Computed values

| compound | symmetry | system | theory | result |
|---|---|---|---|---|
| HfMoZrCN2 | Cmcm, No. 63 | - | HSE06 | volume 11.4 Å³/atom |
| Cd3HgSb4As4 | R3m, No. 160 | +4.5% biaxial strain parallel to (0001) | HSE06 | density of states within about 0.4 eV of the Fermi level 0.305 states/eV per atom; mean in-plane stress, positive in tension 2.360 GPa |